First-principles data

According to DD-r2SCAN, Te on O's site in monoclinic ZrO2 (P21/c) (on the O site with 4 Zr neighbours at a mean 2.21 Å, net spin 1 μB at charge +3 and 0 μB at charge +2, in a metastable form at charge +2) (remark: it has rearranged away from the named sites; one charge is never the lowest (negative U); such values missed their lab check) has a ΔE_rel at q = +3, initial geometry q = +2 of 1.18 eV, a Huang–Rhys factor for lattice relaxation after the charge-state change +2 → +3, evaluated in charge state +3 of 35, an effective mode energy in charge state +3, one-dimensional +3/+2 configuration coordinate of 28 meV, a ΔE_rel at q = +2, initial geometry q = +3 of 1.36 eV, a Huang–Rhys factor for lattice relaxation after the charge-state change +3 → +2, evaluated in charge state +2 of 42 and an effective mode energy in charge state +2, one-dimensional +3/+2 configuration coordinate of 28 meV.